compound & functional & remark & mass per unit volume [g/cm3] \\
\hline
a-Hf$_{0.48}$Sr$_{0.22}$Al$_{0.2}$Ba$_{0.1}$O$_x$ & r2SCAN+rVV10 & a learned potential made the glass & 6.60 \\